Simulation summary

Formula	System	Theory	Remark	Ni-N distance in the transition state (breaking bond) [Å]	Net Bader charge on the adsorbate in the transition state [e]	Zero-point correction to the forward barrier [eV]
reaction NiCp(NO)* → Ni(Cp)* + NO* on Al/Ni-terminated NiAl(110) precovered with 6.4 CH3 per nm²	0.94 nm² cell	rev-vdW-DF2	the saddle has no imaginary mode on a rigid slab	2.74	-1.99	-0.03